Simulation summary

Compound  Symmetry  System  Theory  Remark  Highest power factor over relaxation time (300 K) [×10¹⁰ W/(m K² s)]  Highest power factor over relaxation time (600 K) [×10¹⁰ W/(m K² s)]  Highest power factor over relaxation time (900 K) [×10¹⁰ W/(m K² s)]
triclinic NaLaS2O8  P-1, No. 2  conduction electrons  r2SCAN+SOC  The electrons are so heavy that they may hop rather than move in bands, which the calculation assumes  0.33  0.21  0.16